First-principles data

TaTiSi2 [Pmmm]
functional: GGA-PBE
calculated VBM–CBM gap: 0.0 eV

Mn2SSe [P-6m2], at 4 GPa
functional: r²SCAN
remark: doubtful: it relaxed to a cell whose proportions differ from the given one's by over 8%
net magnetic moment μ: 2.5 Bohr magnetons per atom

Rh2O3 [R-3c], +1.5% biaxial strain in the (10-10) plane
functional: revTPSS
hole eff. mass (directional harmonic avg.): 2.796 m₀

InCuNi [P3m1]
functional: WC
cell volume per atom: 15 Å³ per atom